DFT results

formula  symmetry  case  functional  remark  result
ferroelectric LiTaO3  R3c  Be on Ta's site  r2SCAN with HSE06 band edges  a charge may not be stable; the host's gap is unsure; the carriers probably lie mostly on the host's atoms  ε(2+/+) − Ev 1.72 eV; Ec − ε(2+/+) 3.72 eV; ε(+/0) − Ev 1.95 eV; Ec − ε(+/0) 3.48 eV
single interstitial Au atom in a-SiO2  -  average of the lowest-energy sites of the cells  HSE06 on r2SCAN geometries  not checked against measurements; a learned potential made the glass; inside a band  ε(2+/+) − Ev -0.04 eV
monoclinic ZrO2  P21/c  Ga on Zr's site next to interstitial F, in its lowest form at each charge  DD-r2SCAN  not checked against measurements  ε(0/2−) − Ev 2.34 eV; dε(0/-2)/dP, referenced to the VBM -23 meV/GPa; rate of change with pressure of EC − ET for the (0/-2) level 25 meV/GPa
3C-gallium phosphide  -  Tc on the Ga site, most favourable atomic arrangement for each defect charge  DD-r2SCAN  not checked against measurements  ε(0/−) − Ev 1.78 eV; dε(0/-1)/dP, referenced to the VBM 1 meV/GPa; rate of change with pressure of EC − ET for the (0/-1) level -19 meV/GPa
4H-SiC  P63mc  Mg on Si's site next to a vacancy of C, in its lowest form at each charge  DD-r2SCAN  not checked against measurements  ε(0/−) − Ev 2.33 eV; dε(0/-1)/dP, referenced to the VBM 1 meV/GPa; rate of change with pressure of EC − ET for the (0/-1) level 2 meV/GPa
GeAsSe  Pnna  B on Se's site  DD-RSH-CAM  a charge may not be stable  ε(+/0) − Ev 1.25 eV; Ec − ε(+/0) 1.22 eV
wurtzite aluminum nitride  -  S_N-V_Al pair, global-minimum configuration found for each charge state  DD-r2SCAN  not checked against measurements  ε(−/2−) − Ev 3.09 eV; dε(-1/-2)/dP, referenced to the VBM 5 meV/GPa; rate of change with pressure of EC − ET for the (-1/-2) level 39 meV/GPa
α-Al2O3  R-3c  C on O's site, net spin 0 μB at charge +2 and 1 μB at charge +1  HISS  it has rearranged away from the named sites; one charge is never the lowest (negative U); this method missed its lab check  ε(2+/+) − Ev 3.43 eV; Ec − ε(2+/+) 6.01 eV